DFT results

1. PbGeO4 [Pnc2], on the lattice of SnGeO4: HSE06 calculated smallest direct gap 2.436 eV
2. rhombohedral ordered Mg₀.₅Zn₀.₅PtO₃ [R3, #146]: r2SCANh calculated VBM–CBM gap 2.23 eV
3. trigonal CaMg₂Sb₂ [P3̄m1, #164], 8 GPa: LDA softest optical mode frequency at q = 0 (negative if unstable) 94.35 cm⁻¹
4. trigonal La₃P₂S [P3̄m1, #164]: MACE-MPA-0 (machine-learned potential) VRH shear modulus G 44.08 GPa, Hill-averaged Young's modulus 110.3 GPa, elastic stiffness constant C11 133.3 GPa, elastic stiffness constant C12 42.08 GPa, elastic stiffness constant C13 51.02 GPa, elastic stiffness constant C33 110.7 GPa